At the transition-state theory on r2SCAN-D4//PBE0-D3(BJ) level, the gas-phase reaction TiEt4 + H2S → TiEt3(SH) + C2H6 (remark: not checked against measurements; the barrier from the reactants' complex may be much higher) shows a log10 of the rate per molecule in s⁻¹ under 100 Pa of the co-reactant (200 °C) of -0.8, a log10 of the rate per molecule in s⁻¹ under 100 Pa of the co-reactant (300 °C) of -0.4 and a log10 of the rate per molecule in s⁻¹ under 100 Pa of the co-reactant (400 °C) of -0.2.